Formula	Space group	System	Theory	Remark	Result
CSi	F-43m	Li interstitial at the Si-core 90° Shockley partial dislocation, Burgers vector 1/6⟨112⟩, line along ⟨110⟩, glide plane (111), core structure: glide set, with the double-period reconstruction, one defect per 12.3 Å of line	DFT-r2SCAN	this method missed its lab check in Si	dislocation binding energy of the defect with charge +1, positive if attractive 0.51 eV
Si	Fd-3m	Ta dopant replacing Si at the Frank partial bounding an intrinsic stacking fault, Burgers vector 1/3⟨111⟩, line along ⟨110⟩, fault plane (111), core structure: 5/7 ring, with every atom fourfold, one defect per 15.4 Å of line	HSE06 on r²SCAN geometries	the same calculation in r2SCAN missed its lab check	dislocation binding energy of the defect with charge 0, positive if attractive 2.14 eV; dislocation binding energy of the defect with charge +1, positive if attractive 2.21 eV; dislocation binding energy of the defect with charge -1, positive if attractive 2.13 eV